Calculated properties

barium magnesium antimonide BaMg₂Sb₂ in P-3m1, no. 164, temperature: 600, doping: 19
functional: DFT (r2SCAN)
transport effective mass at an electron density of 10¹⁹ cm⁻³ and 600 K: 0.39 m_e
Fermi surface complexity factor at an electron concentration of 10¹⁹ cm⁻³ and 600 K: 6.0
peak thermoelectric power factor (PF) for electrons along the most favorable axis at 600 K with a constant relaxation time of 10 fs: 61.8 μW/(cm K²)
hole conductivity effective mass at 600 K and a carrier concentration of 10¹⁹ cm⁻³: 0.48 m_e
Nv*K* (p-type, 10¹⁹ cm⁻³, 600 K): 1.8
best-axis power factor S²σ at optimal hole doping at 600 K for a relaxation time of 10 fs: 15.9 μW/(cm K²)